Simulation summary

According to r2SCAN, Cd4SnSe5 (cadmium tin selenide) (space group No. 139) (+1.5% uniaxial strain along [110]) has a unit cell dimension a of 4.096 Å, a c-axis length of 28.59 Å, a crystal density of 6.670 g/cm3, an avg. NN distance rNN of 2.821 Å, a shortest Cd–X distance (X in the first shell) of 2.804 Å and a longest Cd–X distance (X = first-shell neighbor) of 2.930 Å.
At the mBEEF level, Sr2Sc2Se5 (strontium scandium selenide) (space group No. 46) (remark: doubtful: it includes the strain energy of another functional's geometry) shows a ΔHf of -1.95 eV atom⁻¹.
According to HSE06+D3, W2MoSe3STe2 (space group P1) (P1 order with 46% unlike pairs) has a total energy with respect to the Cm configuration with 42% unlike-atom pairs of 4.586 meV atom⁻¹.
According to PBEsol, Cu3TaS3Te (space group R3m) has an elastic constant C33 of 75.85 GPa, an elastic constant C44 of 35.03 GPa, a νH of 0.240, a vL (polycrystal) of 3.760 km/s, a vt (polycrystal) of 2.199 km/s and a Debye temperature from elastic constants of 262.2 K.